DFT results

a-InGaZnO4 (low density, 5.24 g/cc), O atom (bonded to 1 Ga and 2 Zn; to 2 Ga and 1 Zn without the defect; 3.58 Å from the defect) at an O vacancy holding one H (charge -1; as H on metal; the missing O was bonded to 2 Ga and 1 Zn; nearest metals Ga at 1.7 Å, Ga at 1.8 Å, Zn at 3.1 Å, Zn at 3.3 Å and In at 3.4 Å) by HSE06 on r2SCAN geometries (remark: such values missed their lab check; a learned potential made the glass; metals trap two of the electrons, and in HSE06 such forms are almost never as stable as charge +1) => ¹⁷O NMR quadrupolar coupling parameter C_Q 5.06 MHz